Simulation summary

Q: What does SevenNet-0 (machine-learned potential) give for the neutral copper interstitial in zinc blende TiC (F-43m) (54-atom cell, Ti-rich)?
A: The formation energy E_f is -0.43 eV.

Q: What does HSE06 give for neutral zinc on the zirconium site (next to 1 Hf, 12 Zn and 3 Zr) in HfZr2NbZn8 (Cm) (36-atom cell, from the pure elements) (remark: doubtful: it includes the strain energy of another functional's geometry)?
A: The formation energy E_f is 0.11 eV.

Task: estimate the MACE-MPA-0 (machine-learned potential) result for a neutral missing silver atom in AgIn3As2Se2 (P-4m2) (32-atom cell, from the pure elements).
Answer: formation energy E_f 0.38 eV

Task: estimate the r2SCAN+rVV10 result for the neutral zirconium self-interstitial in Hf2Zr2Co2In5 (P2/m) (33-atom cell, from the pure elements) (remark: doubtful: it includes the strain energy of another functional's geometry).
Answer: formation energy E_f 2.62 eV

Task: estimate the PBEsol result for neutral palladium on the silver site (8-fold site) in PdAgO3 (Cmmm) (30-atom cell, from the pure elements).
Answer: formation energy E_f -0.08 eV

Task: estimate the HSE06 result for the neutral phosphorus self-interstitial in Ga4Al4N7P (Cm) (32-atom cell, from the pure elements) (remark: doubtful: it includes the strain energy of another functional's geometry).
Answer: formation energy E_f 5.39 eV

Task: estimate the PBEsol result for a neutral missing gallium atom (site 2 of 4) in Ga6AsSb5 (R3) (24-atom cell, from the pure elements) (remark: doubtful).
Answer: formation energy E_f 1.71 eV

Q: What does PBEsol give for a neutral missing zinc atom (next to 8 La, 2 Pt and 4 Zn) in La6PtZn5 (C2/m) (36-atom cell, from the pure elements)?
A: The formation energy E_f is 0.93 eV.

Task: estimate the BEEF-vdW result for a neutral missing carbon atom (site 1 of 4) in Ge7SiC4 (P3m1) (36-atom cell, from the pure elements) (remark: doubtful: it includes the strain energy of another functional's geometry).
Answer: formation energy E_f -3.45 eV

Task: estimate the AM05 result for the neutral lithium interstitial in α-CaB2H8 (Fddd) (44-atom cell, from the pure elements) (remark: doubtful: it includes the strain energy of another functional's geometry).
Answer: formation energy E_f 0.81 eV

Q: What does LDA give for neutral aluminum on the calcium site in Ca3AuAl3Ge2 (P31m) (27-atom cell, from the pure elements) (remark: doubtful: it includes the strain energy of another functional's geometry)?
A: The formation energy E_f is 2.36 eV.

Q: What does HSE06 give for a neutral missing zinc atom (site 1 of 3) in MgZn3O4 (P21/m) (32-atom cell, from the pure elements) (remark: doubtful: it includes the strain energy of another functional's geometry)?
A: The formation energy E_f is 6.12 eV.

Q: What does r2SCAN+D3(BJ) give for neutral palladium on the copper site in ScPdCuSn (F-43m) (32-atom cell, from the pure elements)?
A: The formation energy E_f is -0.96 eV.

Q: What does HSE06 give for neutral indium on the magnesium site (site 3 of 3) in Mg5In (Cmmm) (36-atom cell, In-rich) (remark: doubtful: it includes the strain energy of another functional's geometry)?
A: The formation energy E_f is -0.35 eV.

Task: estimate the MS1 result for a neutral missing titanium atom in HfTiN2 (P63/mmc) (32-atom cell, from the pure elements) (remark: doubtful: it includes the strain energy of another functional's geometry).
Answer: formation energy E_f 3.46 eV

Q: What does LDA give for a neutral missing tin atom in La2PbSnO6 (R3) (40-atom cell, from the pure elements) (remark: doubtful: it includes the strain energy of another functional's geometry)?
A: The formation energy E_f is 5.38 eV.

Task: estimate the PBEsol result for a neutral missing fluorine atom in rhombohedral ScF3 (R-3c) (32-atom cell, F-rich).
Answer: formation energy E_f 6.65 eV

Q: What does PET-OMat-S (machine-learned potential) give for a neutral missing iodine atom (site 2 of 3) in KNa4I5 (Immm) (30-atom cell, from the pure elements)?
A: The formation energy E_f is 2.98 eV.

Task: estimate the optB88-vdW result for a neutral missing antimony atom (site 5 of 5) in InGa5AsSb5 (P3m1) (36-atom cell, from the pure elements) (remark: doubtful: it includes the strain energy of another functional's geometry).
Answer: formation energy E_f 0.83 eV

Task: estimate the PBEsol result for a neutral missing vanadium atom in V6CrGe (Pm-3) (32-atom cell, from the pure elements).
Answer: formation energy E_f 3.12 eV

Q: What does PBEsol+D3(BJ) give for a neutral missing cadmium atom (site 1 of 2) in CdZnS2 (Pmm2) (24-atom cell, from the pure elements) (remark: doubtful: it includes the strain energy of another functional's geometry)?
A: The formation energy E_f is 4.13 eV.

Q: What does optB88-vdW give for a neutral missing gallium atom (5-fold site) in Ca2Rh4InGa3 (P-4m2) (30-atom cell, from the pure elements) (remark: doubtful: it includes the strain energy of another functional's geometry)?
A: The formation energy E_f is 1.61 eV.

Task: estimate the HSE06 result for a neutral missing zinc atom in Mg3Cu2Zn2P4 (P-3m1) (33-atom cell, from the pure elements) (remark: doubtful: it includes the strain energy of another functional's geometry).
Answer: formation energy E_f 1.18 eV

Q: What does r2SCAN+D4 give for a neutral missing iodine atom (3-fold site) in vacancy-ordered double perovskite Rb2TeI6 (P4/mnc) (36-atom cell, from the pure elements)?
A: The formation energy E_f is 1.36 eV.